We ran r2SCAN with HSE06 band edges on a Ca-on-Mg antisite (CaMg) in dolomite calcium magnesium carbonate (growth conditions giving the lowest defect formation energy) (remark: further charges may be stable) and found that its formation energy at the VBM for charge state 0 is 0.37 eV.

We ran HSE06+SOC on half-Heusler TaCoSn and found that its intrinsic σ/τ at 900 K is 0.0029 ×10¹⁸ per Ω m s.

We ran r2SCAN+SOC on Fe2TaS3 (P21/m) and found that its orbital magnetic moment of tantalum with spins along [1 0 −0.93] is -0.041 Bohr magnetons.

We ran r2SCAN with HSE06 band edges on interstitial Sn in MgSnO3 (R3c) (in the growth that favours it most) (remark: further charges may be stable) and found that its formation energy with the Fermi level at midgap is -0.06 eV.

We ran r2SCAN with HSE06 band edges on interstitial B in RbNa2BO3 (Pmmn) (in the growth that favours it most) (remark: further charges may be stable) and found that its formation energy with the Fermi level at midgap is 2.86 eV.

When NiTaO4 (I41md) is calculated with r2SCAN+U, the Ni RMS displacement per axis at 0 K is 0.036 Å, the Ta RMS displacement per axis at 0 K is 0.029 Å and the O RMS displacement per axis at 0 K is 0.054 Å.

When the Al(111)/single-layer PbI2 junction is calculated with r2SCAN+rVV10 with HSE06 band edges (remark: this method failed a lab check: a barrier's change between two contacts, against spectra), the Schottky barrier height for electrons is -0.192 eV.

When trigonal TlMnGaF6 (thallium manganese gallium fluoride) (P312) is calculated with r2SCAN+SOC, the orbital magnetic moment of manganese with spins along c is 0.002 Bohr magnetons and the Mn orbital moment for magnetization along [1 −1 0] is 0.002 Bohr magnetons.

We ran r2SCAN shifted to the HSE06 gap+SOC on tetragonal CsAt2F (P4/mmm) and found that its absorption coefficient at 589 nm from direct transitions is 4.0 per μm.

When Cu2O(110) on a cubic CdS(110) substrate is calculated with r2SCAN+rVV10, the dipole-induced potential shift at the interface is -0.58 eV.

When CuAl2(101) on a trigonal GeO2(10-11) substrate is calculated with r2SCAN+rVV10 (remark: this method failed a lab check: work of separation), the ideal work of separation (W_sep) is 1.78 J/m2.

When tetragonal Cs5AuI4 (cesium gold iodide) (I4/m) is calculated with r2SCAN+rVV10, the Vzz(Au) is -0.47 ×10²¹ V/m², the Au quadrupolar asymmetry parameter ηQ is 0.00, the unsigned quadrupole coupling constant (QCC) of Au is 6.21 MHz and the highest Au NQR frequency is 3.10 MHz.